Compound  Space group  Method  Volume [Å3/atom]
TlPb2BiO4  #99  r²SCAN+rVV10  19.9
Sc3O4  #63  r²SCAN  11.1
ScNbN2  #160  r²SCAN  11.0
La4NiMn3O12  #2  r²SCAN+U  11.9
TaB6  #156  r²SCAN  8.6
Y6O8(O2)  #12  r²SCAN  13.4
Ta7Si  P2/m  r²SCAN  17.4
Y3CuTe5  #63  r²SCAN  32.9
Zr2Se5  #59  r²SCAN+rVV10  25.5
ZnGaAlAs2Se  #31  HSE06  23.0
AgSiF6  P-1  r²SCAN  12.0
MoNSeO7  #14  r²SCAN+rVV10  14.2
Ga2GeWN4  #156  r²SCAN  12.9
CoSnO4  #10  r²SCAN+U+rVV10  11.0
NiSb3O6  #1  r²SCAN+U+rVV10  14.4
NiIn2GeO6  P1  r²SCAN+U  11.4